DFT results

compound & system & functional & remark & result \\
\hline
α-cristobalite SiO2(101) with 4.9 single silanols per nm² & reaction Si-O-H* + ZrCl4 → Si-O-ZrCl3* + HCl (next cycle's ligand exchange; following O-H* + SiCl4 → O-SiCl3* + HCl and then O-SiCl3* + H2O → O-SiCl2(OH)* + HCl and then O-SiCl2(OH)* + H2O → O-SiCl(OH)2* + HCl and then O-SiCl(OH)2* + H2O → O-Si(OH)3* + HCl; the grafted Si is bonded to one O of the surface), 1.63 nm² cell & rev-vdW-DF2//r2SCAN+rVV10 & not checked against measurements & energy of adsorption of the unreacted species (exothermic taken as negative) -1.22 eV; reaction energy with reactants and products at infinite separation -0.47 eV; ΔE (separated reactants → adsorbed products, before desorption) -0.76 eV; desorption energy of the gas-phase product 0.28 eV \\
Si(100)-(2×1), with one Cl on each dimer atom & etch step (*Si)2(*SiCl)SiCl + Cl(g) → (*Si)2SiCl2 + *SiCl• (Cl• breaking the Si-Si dimer bond; biaxially strained by +2%), 1.23 nm² cell & HSE06-D3(BJ)//r2SCAN+rVV10 & not checked against measurements; without the halogen atom's spin-orbit coupling & adsorption energy of the unreacted molecule (negative = exothermic) -0.23 eV; energy of reaction, separated reactants to product -1.79 eV \\